compound & symmetry & case & method & remark & result \\
\hline
m-zirconium(IV) oxide & - & Pt$_\text{Zr}$ center, net spin 1 μB at charge -1 and 0 μB at charge -2, in a metastable form at charge -1 & r2SCAN & one charge is never the lowest (negative U); the carrier changes its orbital on the way; the host also self-traps holes; from an extrapolated curve; such barriers missed their lab check, and real ones can be far lower & classical activation energy for hole capture at charge -2, from the CC diagram 0.14 eV \\
monoclinic indium gallium zinc oxide & P2/m & W$_\text{In}$–V$_\text{Zn}$, with its cations ordered, on the In site with 6 O neighbours at a mean 2.19 Å, net spin 1 μB at charge +2 and 0 μB at charge +1 & HISS & such barriers missed their lab check, and real ones can be far lower & classical e⁻ capture barrier (CCD curve crossing, q$_{initial}$ = +2) 0.51 eV; Marcus barrier height for electron trapping at the defect with charge +2 0.39 eV; classical activation energy for hole capture at charge +1, from the CC diagram 0.05 eV; Marcus hole-capture barrier, q = +1 0.05 eV \\
gallium monoarsenide & - & Ir$_\text{Ga}$ center, net spin 2 μB at charge 0 and 3 μB at charge -1 & r2SCAN & the spin is unsure; the carrier changes its orbital on the way; such barriers missed their lab check, and real ones can be far lower & classical e⁻ capture barrier (CCD curve crossing, q$_{initial}$ = 0) 0.03 eV; Marcus barrier height for electron trapping at the defect with charge 0 0.04 eV; Marcus hole-capture barrier, q = -1 0.75 eV \\
β-trisilicon tetranitride & P6$_{3}$/m & Hf$_\text{Si}$–Mg$_\text{Si}$, net spin 0 μB at charge 0 and 1 μB at charge -1 & DD-r2SCAN & one vibration describes it poorly; such barriers missed their lab check, and real ones can be far lower & classical activation energy for hole capture at charge -1, from the CC diagram 0.22 eV \\
zircon-type ZrSiO$_{4}$ & - & Al$_\text{Si}$ center, net spin 2 μB at charge +1 and 1 μB at charge 0 & DD-r2SCAN & the same atoms are lower as another defect; the carrier changes its orbital on the way; from an extrapolated curve; such barriers missed their lab check, and real ones can be far lower & classical activation energy for hole capture at charge 0, from the CC diagram 0.02 eV; Marcus hole-capture barrier, q = 0 0.02 eV \\
sinoite (disilicon dinitride oxide) & - & Ti$_\text{Si}$ center, net spin 2 μB at charge -2 and 1 μB at charge -3, in a metastable form at charge -2 & HSE06 & one charge is never the lowest (negative U); such barriers missed their lab check, and real ones can be far lower & classical e⁻ capture barrier (CCD curve crossing, q$_{initial}$ = -2) 0.39 eV; Marcus barrier height for electron trapping at the defect with charge -2 0.50 eV; Marcus hole-capture barrier, q = -3 1.58 eV \\
monoclinic hafnium(IV) oxide & - & Mg$_\text{Hf}$–V$_\text{O}$, on the O site with 3 Hf neighbours at a mean 2.08 Å, net spin 0 μB at charge +2 and 1 μB at charge +1 & r2SCAN & one charge is never the lowest (negative U); one vibration describes it poorly; from an extrapolated curve; such barriers missed their lab check, and real ones can be far lower & classical e⁻ capture barrier (CCD curve crossing, q$_{initial}$ = +2) 0.06 eV; Marcus barrier height for electron trapping at the defect with charge +2 0.13 eV \\
HfZrO4 & Pc & Cr on Hf's site, net spin 3 μB at charge -1 and 4 μB at charge -2 & HISS & from an extrapolated curve; such barriers missed their lab check, and real ones can be far lower & classical e⁻ capture barrier (CCD curve crossing, q$_{initial}$ = -1) 0.01 eV \\
c-diindium trioxide & - & Co$_\text{In}$ center, on the In site with 6 O neighbours at a mean 2.18 Å, net spin 4 μB at charge 0 and 3 μB at charge -1 & r2SCAN & the spin is unsure; a lower electronic state was found; the carrier changes its orbital on the way; a real capture probably passes through an excited state; one charge would lose its carrier to a band; the host also self-traps holes; from an extrapolated curve; such barriers missed their lab check, and real ones can be far lower & classical activation energy for hole capture at charge -1, from the CC diagram 0.39 eV; Marcus hole-capture barrier, q = -1 0.45 eV \\
zinc-blende GaP & F-43m & vacancy of P, net spin 0 μB at charge +3 and 1 μB at charge +2 & HISS & one charge is never the lowest (negative U); such barriers missed their lab check, and real ones can be far lower & classical activation energy for hole capture at charge +2, from the CC diagram 0.00 eV; Marcus hole-capture barrier, q = +2 0.00 eV \\
cubic yttrium sesquioxide & - & vanadium dopant on an Y site, on the Y site with 6 O neighbours at a mean 2.28 Å, net spin 1 μB at charge +3 and 0 μB at charge +2 & r2SCAN & one charge would lose its carrier to a band; the host also self-traps holes; from an extrapolated curve; such barriers missed their lab check, and real ones can be far lower & classical activation energy for hole capture at charge +2, from the CC diagram 0.49 eV; Marcus hole-capture barrier, q = +2 0.50 eV \\
rutile TiO2 & P42/mnm & Mn on Ti's site, net spin 4 μB at charge -1 and 5 μB at charge -2 & r2SCAN & the carrier changes its orbital on the way; depends on the cell's size; from an extrapolated curve; such barriers missed their lab check, and real ones can be far lower & classical e⁻ capture barrier (CCD curve crossing, q$_{initial}$ = -1) 0.09 eV; Marcus barrier height for electron trapping at the defect with charge -1 0.09 eV \\
beta-gallium sesquioxide & - & Zr$_\text{Ga}$–V$_\text{O}$, on the Ga site with 6 O neighbours at a mean 2.00 Å and the O site with 3 Ga neighbours at a mean 1.87 Å, net spin 0 μB at charge +1 and 1 μB at charge 0 & HISS & the pair isn't bound at some charges; such barriers missed their lab check, and real ones can be far lower & classical e⁻ capture barrier (CCD curve crossing, q$_{initial}$ = +1) 0.12 eV \\
cubic carbon & Fd$\bar{3}$m & B$_\text{C}$–H$_\text{i}$, net spin 1 μB at charge -1 and 0 μB at charge -2 & r2SCAN & the pair isn't bound at some charges; one charge would lose its carrier to a band; such barriers missed their lab check, and real ones can be far lower & classical e⁻ capture barrier (CCD curve crossing, q$_{initial}$ = -1) 0.07 eV; Marcus barrier height for electron trapping at the defect with charge -1 0.07 eV \\
3C-carborundum & - & Si$_\text{i}$ center, net spin 1 μB at charge +1 and 0 μB at charge 0 & r2SCAN & one charge is never the lowest (negative U); the carrier changes its orbital on the way; such barriers missed their lab check, and real ones can be far lower & classical e⁻ capture barrier (CCD curve crossing, q$_{initial}$ = +1) 0.15 eV; Marcus barrier height for electron trapping at the defect with charge +1 0.10 eV; Marcus hole-capture barrier, q = 0 0.68 eV \\
rhombohedral perovskite lanthanum aluminium oxide & - & Ni$_\text{Al}$ center, net spin 1 μB at charge 0 and 2 μB at charge -1 & r2SCAN & from an extrapolated curve; such barriers missed their lab check, and real ones can be far lower & classical activation energy for hole capture at charge -1, from the CC diagram 0.03 eV \\
α-Al2O3 & R-3c & Ga on Al's site next to interstitial H, net spin 1 μB at charge 0 and 0 μB at charge -1 & r2SCAN & one charge is never the lowest (negative U); such barriers missed their lab check, and real ones can be far lower & classical e⁻ capture barrier (CCD curve crossing, q$_{initial}$ = 0) 0.17 eV; Marcus barrier height for electron trapping at the defect with charge 0 0.19 eV; classical activation energy for hole capture at charge -1, from the CC diagram 0.62 eV; Marcus hole-capture barrier, q = -1 0.33 eV \\
wurtzite AlN & P63mc & P on Al's site, net spin 1 μB at charge +1 and 0 μB at charge 0, in a metastable form at charge 0 & HSE06 & one charge is never the lowest (negative U); the carrier changes its orbital on the way; one vibration describes it poorly; from an extrapolated curve; such barriers missed their lab check, and real ones can be far lower & classical e⁻ capture barrier (CCD curve crossing, q$_{initial}$ = +1) 0.01 eV; classical activation energy for hole capture at charge 0, from the CC diagram 0.79 eV \\
tetragonal germanium(IV) oxide & - & Hg$_\text{Ge}$ center, net spin 1 μB at charge +1 and 2 μB at charge 0 & r2SCAN & one charge would lose its carrier to a band; the carrier changes its orbital on the way; such barriers missed their lab check, and real ones can be far lower & classical e⁻ capture barrier (CCD curve crossing, q$_{initial}$ = +1) 0.79 eV; classical activation energy for hole capture at charge 0, from the CC diagram 0.20 eV \\
tetragonal rutile tin(IV) oxide & - & S$_\text{O}$ center, net spin 1 μB at charge +1 and 0 μB at charge 0 & HSE06 & one charge is never the lowest (negative U); such barriers missed their lab check, and real ones can be far lower & classical e⁻ capture barrier (CCD curve crossing, q$_{initial}$ = +1) 0.29 eV; Marcus barrier height for electron trapping at the defect with charge +1 0.26 eV; classical activation energy for hole capture at charge 0, from the CC diagram 0.02 eV; Marcus hole-capture barrier, q = 0 0.01 eV \\
gallium mononitride & - & Ca$_\text{Ga}$–V$_\text{Ga}$, net spin 0 μB at charge 0 and 1 μB at charge -1 & HSE06 & such barriers missed their lab check, and real ones can be far lower & classical e⁻ capture barrier (CCD curve crossing, q$_{initial}$ = 0) 0.07 eV; Marcus barrier height for electron trapping at the defect with charge 0 0.06 eV; Marcus hole-capture barrier, q = -1 0.14 eV \\
elemental silicon & - & Au$_\text{Si}$–Mn$_\text{i}$, net spin 4 μB at charge 0 and 5 μB at charge -1 & DD-r2SCAN & from an extrapolated curve; such barriers missed their lab check, and real ones can be far lower & classical activation energy for hole capture at charge -1, from the CC diagram 1.51 eV \\
hexagonal lanthanum sesquioxide & - & C$_\text{O}$ center, net spin 1 μB at charge +3 and 2 μB at charge +2, in a metastable form at charge +2 & DD-r2SCAN & one charge is never the lowest (negative U); from an extrapolated curve; such barriers missed their lab check, and real ones can be far lower & classical e⁻ capture barrier (CCD curve crossing, q$_{initial}$ = +3) 0.04 eV \\
wurtzite beryllium monoxide & - & F$_\text{O}$ center, net spin 1 μB at charge -2 and 0 μB at charge -3, in a metastable form at charge -3 & HSE06 & one charge is never the lowest (negative U); such barriers missed their lab check, and real ones can be far lower & classical e⁻ capture barrier (CCD curve crossing, q$_{initial}$ = -2) 0.24 eV; Marcus barrier height for electron trapping at the defect with charge -2 0.17 eV \\